{"formula": "InAlPBi", "sg": "Pmm2", "xc": "WC", "calculated band gap [eV]": 0.00}
{"formula": "Ho3Mn2Si3", "sg": "Cmcm", "xc": "GGA-PBE", "volume [Å³/atom]": 18.9}